DFT results

According to LDA, ordered ZnS$_{0.5}$Se$_{0.5}$ [R3m] has a m$_{h}$* (harmonic average over directions) of 0.291 mₑ.
At the WC level, rock-salt HfC [Fm-3m] (-0.5% biaxial strain in the (110) plane) shows a DOS near E$_{F}$ (about ±0.2 eV) of 0.145 states/eV per atom.
At the GFN1-xTB (tight binding) level, CoAuNi$_{2}$Si$_{4}$ [Pm] (-1% biaxial strain in the (001) plane) (remark: doubtful: it relaxed to a cell whose proportions differ from the given one's by over 8%) shows a cell volume per atom of 14.1 A^3/atom.
According to PBEsol, PbRuO$_{3}$ [Pm-3m] has a cell volume per atom of 12.1 A^3/atom.